DFT results

r2SCAN+rVV10 predicts that the reaction HBr(g) → HBr(surface, split or whole) on Si(111) surface, reconstructed (2×2) with adatoms and rest atoms and initially bare, after adsorbing 2.0 HBr per square nanometre (1.53 nm² cell) (remark: this method missed its lab check on metals; a rebuilt layer, which a real surface needn't reach) has a mean reaction energy between zero coverage and this coverage of -2.97 eV and an average ΔE of reaction over the coverage range from 0.7 per nm² to the present coverage of -2.88 eV.
HSE06 predicts that the point defect Sb<sub>Al</sub> in Al<sub>2</sub>MgO<sub>4</sub> spinel (Fd-3m, cubic) (with the pure elements as reservoirs) (remark: not checked against measurements) has a charge-state -4 formation energy (E<sub>F</sub> at the VB maximum) of 34.02 eV.
r2SCAN predicts that the C<sub>O</sub>–Si<sub>Hf</sub> center in HfO<sub>2</sub> (Pca2<sub>1</sub>, orthorhombic) (charge -2, at a 4-fold site of O, C1 symmetry, local vibrational mode: the 2nd highest of 2) (remark: its lab check passed, but had no case like this; may lie within the host's longitudinal optical band) has a Δω<sub>harm</sub> (²⁸Si→³⁰Si at defect Si) of -3.8 cm-1 and a harmonic vibrational frequency shift on substituting ¹³C for the defect's ¹²C of -2.6 cm-1.
r2SCAN with a full core hole gives an O atom (of a hydroxyl; neighbours In at 2.14 Å (which has 5 O), In at 2.20 Å (6 O); H at 0.977 Å; 0.98 Å from the defect) at interstitial H (charge +1; as a hydroxyl; nearest metals In at 2.6 Å, Ga at 2.7 Å, In at 2.7 Å, In at 3.3 Å and In at 3.4 Å) in a-InGaZnO (In:Ga:Zn = 10:1:1) (remark: such values missed their lab check; a learned potential made the glass; includes a lasting rearrangement of the glass) a chemical shift of the O K absorption edge onset vs. the same atom with the defect absent of 1.32 eV and a defect-induced shift of the same atom's O K-edge absorption centroid of 0.74 eV.